Computed values

BaAgCrTe3 in P21/m, (001) surface, 9.5 Å film by vdW-DF2 → maximum local spin moment 3.086 μB
RbNaMg2P2 in P4mm, neutral Na vacancy, 24-atom cell by r²SCAN → maximum local spin moment 0.112 μB
MoPO4 in Cmcm, no. 63 by N12 (remark: not the ground state; doubtful: the moment doesn't fit the electron count, so bands are partly filled on this k-mesh) → maximum local spin moment 2.483 μB
Hg2ZnSe3 (mercury zinc selenide) in P3m1, no. 156, neutral vacancy on the mercury sublattice (site 1 of 2), 24-atom simulation cell by DFT-LDA → maximum local spin moment 0.018 μB
Ac3O4I in P4/mmm, neutral I vacancy, 32-atom cell by HLE16 → maximum local spin moment 0.016 μB
Gd2O3 (gadolinium sesquioxide), (11-20)-cut slab, thickness ~7 Å, Ga replacing the outermost Gd atoms by HSE → maximum local spin moment 6.843 μB
Ba12Ni4SiO15 in C2, no. 5 by r²SCAN → maximum local spin moment 1.412 μB
intermetallic FeGaAl in I4mm, no. 107, (110) slab, film thickness 10.7 Å by rSCAN → maximum local spin moment 2.340 μB